Simulation summary

Q: What does DFT (PBEsol) give for a (100)-oriented surface of Sc$_3$SiN [P4/mbm] (12.1 Å thick layer)?
A: The surface energy is 1.6 J/m².

Q: What does r2SCAN+SOC give for the (100) surface of La4RuIr [Cmmm] (9.4 Å film) (remark: doubtful: it includes the strain energy of another functional's geometry)?
A: The surface energy is 0.7 J/m².

Task: estimate the DFT-LDA result for the (101) surface of Au4Cu [I4/mmm] (5.7 Å film) (remark: doubtful: it includes the strain energy of another functional's geometry).
Answer: surface energy 1.6 J/m²
In experiments on Cu0.2Au0.8 (alloy), the mean surface energy is 1.14 J/m² (1123 K).

Q: What does DFT (PBEsol) give for the (100) surface of Ru2Rh3Pt4 [C2/m] (5.5 Å film)?
A: The surface energy is 3.1 J/m².

Q: What does r2SCAN meta-GGA give for a (100)-oriented surface of CoPt$_2$Ni [I4/mmm] (5.7 Å thick layer)?
A: The surface energy is 2.2 J/m².

Task: estimate the HSE06 hybrid DFT result for a (100)-oriented surface of barium chromate(VI) [Cmcm] (7.7 Å thick layer).
Answer: surface energy 0.2 J/m²

Task: estimate the N12 result for the (010) surface of CaMgNi2In4 [Amm2] (10.5 Å film) (remark: doubtful: it includes the strain energy of another functional's geometry).
Answer: surface energy 1.1 J/m²

Q: What does r2SCAN meta-GGA give for a (11$\bar{2}$0)-oriented surface of Ga$_3$Al$_2$P$_3$Sb$_2$ [R3m] (8.1 Å thick layer)?
A: The surface energy is 0.6 J/m².

Q: What does DFT (PBEsol) give for a (11$\bar{2}$0)-oriented surface of Ga$_2$Al$_2$P$_3$As [P3m1] (9.7 Å thick layer)?
A: The surface energy is 0.8 J/m².

Task: estimate the HSE06 hybrid DFT result for a (100)-oriented surface of Zr$_2$Sn [P4/nmm] (10.2 Å thick layer) (remark: doubtful: it includes the strain energy of another functional's geometry).
Answer: surface energy 1.8 J/m²

Task: estimate the DFT (PBEsol) result for a (10$\bar{1}$0)-oriented surface of CdSn$_3$Se$_4$ [R$\bar{3}$m] (4.8 Å thick layer).
Answer: surface energy 0.3 J/m²

Q: What does r2SCAN meta-GGA give for a (100)-oriented surface of Ba$_3$Al$_2$GeSi [Imm2] (10.7 Å thick layer)?
A: The surface energy is 0.8 J/m².

Task: estimate the DFT (PBEsol) result for the (110) surface of V8Au [I4/mmm] (6.3 Å film).
Answer: surface energy 3.3 J/m²

Task: estimate the PET-OMat-S (machine-learned potential) result for a (0001)-oriented surface of Rh$_2$Ni$_3$ [R$\bar{3}$m] (10.3 Å thick layer).
Answer: surface energy 2.1 J/m²

Q: What does HSE06 hybrid DFT give for a (10$\bar{1}$0)-oriented surface of La$_2$CrAl$_3$ [P6$_3$/mmc] (4.9 Å thick layer) (remark: doubtful: it includes the strain energy of another functional's geometry)?
A: The surface energy is 1.0 J/m².

Task: estimate the optB88-vdW result for a (100)-oriented surface of HfRuPdGa [I$\bar{4}$m2] (6.3 Å thick layer) (remark: doubtful: it includes the strain energy of another functional's geometry).
Answer: surface energy 2.0 J/m²